First-principles data

bare (0001) face of ruthenium, (1-ethyl-1,4-cyclohexadiene)(ethylbenzene)ruthenium adsorbed on a full inhibitor layer of acetylacetone (enol) (bound by Hacac → C5H7O2* + ½ H2; 2.5 per nm²), lateral cell area 1.57 nm², under 10 Pa of gas
functional: transition-state theory on r2SCAN+rVV10
remark: not checked against measurements; with estimated vibrations
common logarithm of the fraction of sites occupied by the intact molecule at equilibrium at 250 °C, disregarding reactions: -6.1

OH-terminated amorphous TiO2 (4.1 OH nm⁻²), H2 adsorbed on a full inhibitor layer of aniline (bound by aniline + OH* → C6H6N* + H2O; 2.7 per nm²), lateral cell area 1.46 nm², under 10 Pa of gas
functional: transition-state theory on r2SCAN+rVV10
remark: this method missed its lab check on layers' densities and losses; one patch of a glass that a learned potential made
common logarithm of the fraction of sites occupied by the intact molecule at equilibrium at 250 °C, disregarding reactions: -7.4